Calculated properties

- ordered Hf₀.₆Zr₀.₄N (C2/m): PBE density of states within about 0.4 eV of the Fermi level 0.321 states/eV per atom
- Si3C (P-4m2): WC density of states within about 0.4 eV of the Fermi level 0.129 states/eV per atom
- nickel (Fm3̄m), palladium substitutional (Pd_{Ni}), substitution level 1/27: PBE density of states within about 0.4 eV of the Fermi level 1.531 states/eV per atom, spin polarisation near the Fermi level -68.91 %, net spin moment of the cell 17.24 μB, largest spin moment on one atom 0.670 μB
- HfMoSe₃Te (P3m1), tantalum substitutional on molybdenum (Ta_{Mo}), substitution level 1/4: LDA density of states within about 0.4 eV of the Fermi level 0.525 states/eV per atom
- TiSnS₂Se₂, bismuth substitutional on tin (Bi_{Sn}) in a sheet, 16.7% Bi substitution: r²SCAN density of states within about 0.4 eV of the Fermi level 0.203 states/eV per atom
- NbWS₂Se₂ (P6̄m2): r²SCAN density of states within about 0.4 eV of the Fermi level 0.369 states/eV per atom
- δ-titanium dihydride (Fm3̄m), neutral interstitial carbon (Cᵢ), supercell of 48 atoms: LDA density of states within about 0.4 eV of the Fermi level 0.467 states/eV per atom
- In₆PAs₃Sb₂ (Cm), tin substitutional on indium (Sn_{In}) (site 2 of 6), substitution level 1/12: PBE density of states within about 0.4 eV of the Fermi level 0.395 states/eV per atom
- ordered Sn₀.₂₅Si₁.₂₅Ge₀.₅C (P3m1): PBE density of states within about 0.4 eV of the Fermi level 0.152 states/eV per atom
- Mg₃Ag₄In (R3̄m): PBE density of states within about 0.4 eV of the Fermi level 0.252 states/eV per atom
- Na₆ZnGa₂ (C2/m): r²SCAN+D3(BJ) density of states within about 0.4 eV of the Fermi level 0.395 states/eV per atom
- Sc₂PBr₃ (P4/mmm), neutral phosphorus-on-bromine antisite (P_{Br}) (2-fold site), supercell of 24 atoms: PBE density of states within about 0.4 eV of the Fermi level 0.342 states/eV per atom
- SrIn2 (Cmcm): PBE density of states within about 0.4 eV of the Fermi level 0.193 states/eV per atom
- YRu₃B₂ (P6/mmm), phosphorus substitutional on boron (P_{B}), 25% P substitution: revPBE density of states within about 0.4 eV of the Fermi level 0.567 states/eV per atom
- Hf₂Ti₅N₇ (P1̄): PBE density of states within about 0.4 eV of the Fermi level 0.379 states/eV per atom
- tin carbide (Fm3̄m): PBE+D3 (remark: doubtful) density of states within about 0.4 eV of the Fermi level 0.377 states/eV per atom
- CaRh2 (Fd-3m), neutral O interstitial, 24-atom cell: PBEsol density of states within about 0.4 eV of the Fermi level 0.863 states/eV per atom
- Ni3Sn (Pmmn), neutral Ni vacancy (site 2 of 2), 32-atom cell: AM05 density of states within about 0.4 eV of the Fermi level 0.782 states/eV per atom
- TaWSSe₃ (P3m1), bismuth substitutional on tantalum (Bi_{Ta}), substitution level 1/4: LDA density of states within about 0.4 eV of the Fermi level 0.237 states/eV per atom
- Ru₃RhCo₂Al₆ (Cmmm): LAK density of states within about 0.4 eV of the Fermi level 0.437 states/eV per atom
- ordered TaW₀.₅Mo₀.₅P₂ (Amm2), arsenic substitutional on phosphorus (As_{P}) (next to 1 Mo, 4 Ta and 1 W), substitution level 1/12: r²SCAN+D3(BJ) density of states within about 0.4 eV of the Fermi level 0.323 states/eV per atom
- PrRu3C2 (P6/mmm): PBE density of states within about 0.4 eV of the Fermi level 1.053 states/eV per atom, spin polarisation near the Fermi level 71.10 %, largest spin moment on one atom 1.845 μB
- lautite (CuAsS) (Pnma): r²SCAN+D3(BJ) density of states within about 0.4 eV of the Fermi level 0.078 states/eV per atom
- Y₂Re₄Si₂BC (C2/m): PBE density of states within about 0.4 eV of the Fermi level 0.468 states/eV per atom
- ordered Zr₀.₇₅Ti₀.₂₅GeSi (C222): AM05 density of states within about 0.4 eV of the Fermi level 0.352 states/eV per atom
- Hf₃Si₂ (P4/mbm), zirconium substitutional on hafnium (Zr_{Hf}) (6-fold site), 8.33% Zr substitution: PBEsol density of states within about 0.4 eV of the Fermi level 0.668 states/eV per atom
- Al₂Ni (C2/c): PBE density of states within about 0.4 eV of the Fermi level 0.348 states/eV per atom, Drude plasma energy (mean over directions) 4.182 eV, resistivity times mean free path, ρλ (mean over directions) 16.61 10⁻¹⁶ Ω m², energy of mixing from Al and Ni in the Fm-3m structure -360.5 meV/atom
- TaNb₂WO₈ (P1̄): PBE density of states within about 0.4 eV of the Fermi level 0.449 states/eV per atom
- InGa₂AsSb₂ (P3m1): rSCAN density of states within about 0.4 eV of the Fermi level 0.058 states/eV per atom
- cubic dititanium carbide, boron substitutional on carbon (B_{C}), 12.5% B substitution: r²SCAN density of states within about 0.4 eV of the Fermi level 0.531 states/eV per atom
- C15 TaCo₂ (Fd3̄m): r²SCAN+rVV10 density of states within about 0.4 eV of the Fermi level 0.996 states/eV per atom, spin polarisation near the Fermi level 4.40 %, largest spin moment on one atom 1.504 μB
- Ta3Nb2C5 (I4/mmm), B substituting for C (next to 4 Nb and 2 Ta), 10% B: WC density of states within about 0.4 eV of the Fermi level 0.324 states/eV per atom